Al segregant at the Ti-terminated Mo(110)/TiN(111) coincidence interface, area per solute 0.98 nm², supercell with 14:13 surface cells, rotation angle 0.8°, in-plane strains in TiN of 0.2% and -2.7% / PBEsol (remark: the same calculation in r2SCAN missed its lab check; an idealized interface, with no sites tried inside the TiN) / Rice-Wang strengthening energy per solute atom (positive = strengthening, negative = embrittling), solute remaining on the Mo surface: -0.65 eV